{"formula": "MgPbS2", "sg": "P4/mmm", "xc": "PET-OMat-S (machine-learned potential)", "lowest optical phonon at the zone centre (negative if imaginary) [cm⁻¹]": -93.29}
{"formula": "SnSi2O6", "sg": "C2", "xc": "rigid-ion Morse (force field)", "volume [Å³/atom]": 14.8}
{"formula": "AuAlO3", "sg": "C2/c", "xc": "DFT-PBE", "density [g/cm³]": 7.562, "mean distance to the nearest neighbour [Å]": 1.945, "lattice constant a [Å]": 4.001, "lattice constant b [Å]": 10.49, "lattice constant c [Å]": 5.865, "β of the conventional cell [°]": 104.0}
{"formula": "SrAl2ZrO6", "sg": "P4/mmm", "xc": "SevenNet-l3i5 (machine-learned potential)", "elastic constant C44 [GPa]": 122.6}
{"formula": "HgGeNAs", "sg": "P3m1", "case": "lattice fixed to that of HgSiNAs", "xc": "DFT-PBE", "mean distance to the nearest neighbour [Å]": 2.095, "mean distance from the Ge site to its first shell of neighbours [Å]": 1.816}
{"formula": "ZrSSe", "case": "sheet", "xc": "DFT-PBE", "formation energy [eV/atom]": -1.29}
{"formula": "Ba2O3", "sg": "I41md", "xc": "DFT-PBEsol", "volume [Å³/atom]": 18.4}
{"formula": "NbRu3O8", "sg": "Cmmm", "case": "-4.5% [100] uniaxial strain, lateral dimensions fixed", "xc": "DFT-PBE", "density of states within about 0.4 eV of the Fermi level [states/eV per atom]": 0.504, "uniaxial stress, positive in tension [GPa]": -26.86}